First-principles data

When InGa31O48 (R3) is calculated with B3LYP, the net magnetization is 0.0 Bohr magnetons per atom.

We ran the study of doping limits (r²SCAN, against HSE06's band edges) on Zn2Sn2Sb3P (C2) and found that its upper limit of the Fermi level under n-type doping, measured down from the CBM is -0.04 eV and its p-type Fermi level limit above E_v is -0.31 eV.

We ran the study of doping limits (r²SCAN+rVV10, against HSE06's band edges) on AlTeI (Pnma) and found that its upper limit of the Fermi level under n-type doping, measured down from the CBM is 0.09 eV.

When Ca3Ge4 (P63/m) is calculated with r2SCAN, the formation energy is -0.7 eV per atom.

When a neutral vacant Cu site in Cu3Se2S (Cmcm) is calculated with r2SCAN, the total magnetic moment difference (cell with one vacancy minus perfect cell) is 0.00 μB.

When geikielite (MgTiO3) (R-3) is calculated with r²SCAN+rVV10, the net magnetization is 0.0 Bohr magnetons per atom.

We ran r2SCAN on Ba6IrPd2 (Pnnm) and found that its formation energy is -0.4 eV per atom.

When Y3Sc2Ga3O12 (Ia-3d) (gap: HSE06, wavelength: 589, thickness: 500) is calculated with r²SCAN with independent particles and HSE06's gap, the difference in optical absorption threshold between polarizations is 0.00 eV, the linear absorption coefficient at a wavelength of 589 nm is 0.00 per μm, the maximum theoretical power conversion efficiency (PCE) of a solar absorber layer 500 nm thick is 0.0 %, the high-frequency dielectric constant ε_∞ in the independent-particle approximation is 3.62 and the ν_d is 47.3.